Q: What does HSE06 give for C$_{24}$H$_{48}$N$_{2}$O$_{2}$ (P$\bar{1}$, No. 2)?
A: The computed electronic band gap is 5.99 eV.

Q: What does r²SCAN give for the Ta-Ni compound Ta$_{2}$Ni$_{3}$ (P4/nmm, No. 129)?
A: The computed electronic band gap is 0.00 eV.

Q: What does HSE06 give for the lithium protactinium iridium oxide Li$_{2}$PaIrO$_{6}$ (R$\bar{3}$, No. 148)?
A: The computed electronic band gap is 1.39 eV.

Task: estimate the HSE06 result for the iron tantalum oxide FeTaO$_{4}$ (Cmm2, No. 35).
Answer: computed electronic band gap 3.38 eV

Q: What does r2SCAN+rVV10 give for C$_{14}$H$_{17}$N$_{5}$ (P$\bar{1}$, No. 2)?
A: The computed electronic band gap is 2.93 eV.

Task: estimate the HSE06 result for CsNaPo (P4/nmm).
Answer: computed electronic band gap 2.12 eV

Task: estimate the r²SCAN result for the Zr-Ti compound Zr$_{13}$Ti$_{2}$ (P$\bar{1}$, No. 2).
Answer: computed electronic band gap 0.00 eV

Q: What does r²SCAN give for the Ta-Ag-Zn compound TaAgZn$_{2}$ (P4/mmm, No. 123)?
A: The computed electronic band gap is 0.00 eV.

Task: estimate the r²SCAN result for the strontium zinc gallium germanide Sr$_{2}$ZnGa$_{3}$Ge$_{4}$ (P$\bar{4}$m2, No. 115).
Answer: computed electronic band gap 0.00 eV

Q: What does HSE06 give for the copper iridium sulfide CuIrS$_{2}$ (P2$_{1}$/m, No. 11)?
A: The computed electronic band gap is 1.94 eV.

Task: estimate the HSE06 result for MgSe2 (R-3m).
Answer: computed electronic band gap 0.72 eV

Task: estimate the r2SCAN+rVV10 result for Rb2BeTe2 (Ibam).
Answer: computed electronic band gap 2.83 eV